Q: What does DFT-HSE06 give for the (Y_{Al} + V_{Al}) complex in AlN (charge -2, spin 1/2, about Cs symmetry, nucleus: N with 4 Al at 1.87 to 2.23 Å, 2.82 Å from the atom with the most spin)?
A: The a_iso(¹⁴N) is 9.71 MHz, the dipolar hyperfine coupling T of ¹⁴N (A∥ = A_iso + 2T) is 3.18 MHz, the ¹⁴N nuclear quadrupole coupling constant is 0.43 MHz, the η is 0.22, the spin density integrated over the atom's Voronoi cell is 0.059 electrons and the local s-channel spin population (PAW-sphere projection) is 0.004 electrons.

Task: estimate the r²SCAN on HSE06 geometries result for the (C_{B} + V_{B}) complex in hexagonal BN (at the measured lattice, charge 0, spin 1, about Cs symmetry, nucleus: N with 2 B at 1.40 Å, with the most spin) (remark: not fully relaxed; in a test radical the isotropic part was over 25% off the all-electron value).
Answer: a_iso(¹⁴N) 53.2 MHz and dipolar hyperfine coupling T of ¹⁴N (A∥ = A_iso + 2T) 19.5 MHz

Q: What does PBEsol on HSE06 geometries give for the (Cd_{Ga} + Gaᵢ) complex in GaN (charge +1, spin 1/2, about Cs symmetry, nucleus: N with 4 Ga at 1.94 to 1.95 Å, 5.01 Å from the atom with the most spin, mean of 2 alike) (remark: this charge is never the stable one)?
A: The a_iso(¹⁴N) is 5.89 MHz, the dipolar hyperfine coupling T of ¹⁴N (A∥ = A_iso + 2T) is 0.46 MHz, the ¹⁴N nuclear quadrupole coupling constant is 0.21 MHz and the spin density integrated over the atom's Voronoi cell is 0.011 electrons.

Task: estimate the r²SCAN on HSE06 geometries result for Tc_{Si} in beta-Si₃N₄ (charge -2, spin 1/2, about C1 symmetry, nucleus: N with 2 Si at 1.64 to 1.65 Å and 1 Tc at 1.96 Å, 1.96 Å from the atom with the most spin) (remark: in a test radical the isotropic part was over 25% off the all-electron value).
Answer: a_iso(¹⁴N) 6.53 MHz and dipolar hyperfine coupling T of ¹⁴N (A∥ = A_iso + 2T) 2.95 MHz